Calculated properties

According to AM05, In2 Ni1 Pd1 Ti2 Zn2 in P-4m2, no. 115 has an electronic DOS in a window of about ±0.2 eV centered on the Fermi energy of 0.533 states/eV per atom. At the r2SCAN+SOC level, Cu1 Mg2 Sc1 in F-43m, no. 216 shows an electronic DOS in a window of about ±0.2 eV centered on the Fermi energy of 0.544 states/eV per atom and a mean Fermi velocity ⟨v_F⟩ of 4.166 10⁵ m/s. According to LDA (VWN), ordered Ti0.5Hf0.5S0.5Se1.5 in P3m1, no. 156 has an electronic DOS in a window of about ±0.2 eV centered on the Fermi energy of 0.180 states/eV per atom. At the rSCAN level, F6 Pd1 Sn1 in R-3, no. 148 (biaxially strained by +0.75% in the (0001) plane) shows an electronic DOS in a window of about ±0.2 eV centered on the Fermi energy of 0.885 states/eV per atom. According to r²SCAN, Cd4 Se5 Sn1 in I4/mmm, no. 139 (constrained to the Cd4SnS5 lattice) has an electronic DOS in a window of about ±0.2 eV centered on the Fermi energy of 0.137 states/eV per atom. According to SCAN, alpha-elemental tin has an electronic DOS in a window of about ±0.2 eV centered on the Fermi energy of 0.080 states/eV per atom. At the MS-B86bl level, NbRe4 in I4/mmm shows an electronic DOS in a window of about ±0.2 eV centered on the Fermi energy of 0.869 states/eV per atom. According to optPBE-vdW, Mo1 Ni1 Ru1 W1 in Pmmm, no. 47 has an electronic DOS in a window of about ±0.2 eV centered on the Fermi energy of 0.622 states/eV per atom and a mean Fermi velocity ⟨v_F⟩ of 4.863 10⁵ m/s. At the LDA level, YbCo2 in Fd-3m (remark: 4f moments left out) shows an electronic DOS in a window of about ±0.2 eV centered on the Fermi energy of 1.437 states/eV per atom, a spin polarisation of the electronic states near the Fermi level of -60.37 % and a maximum local spin moment of 0.688 Bohr magnetons. According to SCAN, Ge2 Ni3 Ru3 Si1 in P-62m, no. 189 has an electronic DOS in a window of about ±0.2 eV centered on the Fermi energy of 0.883 states/eV per atom. At the LAK level, C1 Si2 Sr1 Ta2 in P4/mmm, no. 123 (constrained to the SrMo2Si2C lattice) shows an electronic DOS in a window of about ±0.2 eV centered on the Fermi energy of 0.350 states/eV per atom. At the PBEsol level, rock salt cadmium(II) selenide (1 GPa) shows an electronic DOS in a window of about ±0.2 eV centered on the Fermi energy of 0.312 states/eV per atom, a mean Fermi velocity ⟨v_F⟩ of 4.314 10⁵ m/s, a Voigt–Reuss–Hill shear modulus of 31.32 GPa, an E_VRH of 82.67 GPa, a single-crystal elastic constant C11 of 133.6 GPa and a single-crystal elastic constant C12 of 47.81 GPa. Measurements on CdSe (P63mc) at ambient pressure find a shear modulus of 15.3 GPa and a Young's modulus of 50 GPa. At the HSE06 level, Ga1 Li3 in Fm-3m, no. 225 (biaxially strained by -2.4% in the (110) plane) shows an electronic DOS in a window of about ±0.2 eV centered on the Fermi energy of 0.331 states/eV per atom, a mean Fermi velocity ⟨v_F⟩ of 9.612 10⁵ m/s, an elastic strain energy of 3.615 meV per atom and an average in-plane stress (tensile positive) of -1.800 GPa. According to r²SCAN, PdSe2F in C2221 (+3% uniaxial strain along [100], other dimensions held) has an electronic DOS in a window of about ±0.2 eV centered on the Fermi energy of 0.477 states/eV per atom, an elastic strain energy of 3.987 meV per atom and a uniaxial stress (tension positive) of 2.206 GPa. According to r²SCAN, Li1 Pt1 Ti4 in P4/mmm, no. 123 (-2.4% biaxial strain in (110), no Poisson relaxation) has an electronic DOS in a window of about ±0.2 eV centered on the Fermi energy of 0.523 states/eV per atom, an elastic strain energy of 11.22 meV per atom and an average in-plane stress (tensile positive) of -4.797 GPa. At the PBEsol level, Cu1 Ga1 Sn1 in F-43m, no. 216 (constrained to the NiGaSn lattice) shows an electronic DOS in a window of about ±0.2 eV centered on the Fermi energy of 0.319 states/eV per atom and a mean Fermi velocity ⟨v_F⟩ of 11.46 10⁵ m/s.